First-principles data

In₄PAs₃ in Amm2, #38 was studied in HSE06 (remark: doubtful: it includes the strain energy of another functional's geometry), where its energy relative to the Pmm2 ordering equals 1.453 meV atom⁻¹.